r²SCAN predicts that the O atom (of those within 4 Å) whose 1s level changes most at an O vacancy (charge +2) in amorphous Ga2O3 (remark: such values missed their lab check; a learned potential made the glass; some sites aren't minima in HSE06; some sites include a lasting rearrangement of the glass) has a mean magnitude of the ¹⁷O quadrupolar coupling constant C_Q over 39 sites of 5.58 MHz, an unsigned ¹⁷O QCC (C_Q), min. over 39 sites of 3.55 MHz, a highest absolute value of C_Q(¹⁷O) across 39 sites of 7.66 MHz, a 1σ width of the distribution of oxygen-17 quadrupolar coupling (C_Q) magnitudes over 39 sites of 1.08 MHz, a ¹⁷O quadrupole coupling constant magnitude C_Q averaged over the 34 sites where the ¹⁷O bonds to 3 Ga of 5.75 MHz and a ¹⁷O quadrupole coupling constant magnitude C_Q averaged over the 3 sites where the ¹⁷O bonds to 4 Ga of 3.85 MHz.
r²SCAN gives the O atom (of those within 4 Å) whose 1s level changes most at an O vacancy holding one H (charge -1; with two electrons trapped on metals) in a-InGaZnO (In:Ga:Zn = 2:1:1) (remark: such values missed their lab check; a learned potential made the glass; most sites may ionize in a larger cell; some sites aren't minima in HSE06; some sites include a lasting rearrangement of the glass; most sites are probably less stable than at charge +1) a ¹⁷O quadrupole coupling constant magnitude C_Q averaged over the 5 sites where the ¹⁷O bonds to 3 In of 5.33 MHz, a mean absolute ¹⁷O NQCC (C_Q) for the 3 sites with a first coordination shell of 3 In and 1 Zn of 2.06 MHz and a mean abs(C_Q) of ¹⁷O over 5 sites coordinated by 1 In, 1 Ga and 1 Zn of 4.31 MHz.
LAK on r²SCAN geometries predicts that a hydroxyl's O at interstitial H (charge +1) in InGaZnO$_{4}$ quenched into the amorphous state at 3 K ps⁻¹ (remark: such values missed their lab check; a learned potential made the glass; some sites include a lasting rearrangement of the glass) has a mean magnitude of the ¹⁷O quadrupolar coupling constant C_Q over 33 sites of 5.54 MHz, an unsigned ¹⁷O QCC (C_Q), min. over 33 sites of 3.10 MHz, a highest absolute value of C_Q(¹⁷O) across 33 sites of 7.45 MHz, a 1σ width of the distribution of oxygen-17 quadrupolar coupling (C_Q) magnitudes over 33 sites of 1.03 MHz, a ¹⁷O quadrupole coupling constant magnitude C_Q averaged over the 3 sites where the ¹⁷O bonds to 2 In of 6.07 MHz and a mean absolute ¹⁷O NQCC (C_Q) for the 5 sites with a first coordination shell of 2 In and 1 Zn of 5.96 MHz.
LAK on r²SCAN geometries predicts that the O atom (of those within 4 Å) whose 1s level changes most at interstitial H (charge -1) in In-Zn-O in the amorphous phase (In:Zn at. ratio 5:1) (remark: such values missed their lab check; a learned potential made the glass; some sites aren't minima in HSE06; some sites include a lasting rearrangement of the glass; most sites probably have a lower form) has a ¹⁷O quadrupole coupling constant magnitude C_Q averaged over the 7 sites where the ¹⁷O bonds to 4 In of 2.70 MHz.
LAK on r²SCAN geometries predicts that a hydroxyl's O at interstitial H (charge +1) in In-Ga-O in the amorphous phase (In:Ga at. ratio 1:5) (remark: such values missed their lab check; a learned potential made the glass; some sites include a lasting rearrangement of the glass) has a mean magnitude of the ¹⁷O quadrupolar coupling constant C_Q over 32 sites of 5.98 MHz, an unsigned ¹⁷O QCC (C_Q), min. over 32 sites of 3.28 MHz, a highest absolute value of C_Q(¹⁷O) across 32 sites of 7.94 MHz, a 1σ width of the distribution of oxygen-17 quadrupolar coupling (C_Q) magnitudes over 32 sites of 1.03 MHz, a ¹⁷O quadrupole coupling constant magnitude C_Q averaged over the 14 sites where the ¹⁷O bonds to 2 Ga of 6.53 MHz and a mean absolute ¹⁷O NQCC (C_Q) for the 5 sites with a first coordination shell of 2 In and 1 Ga of 5.88 MHz.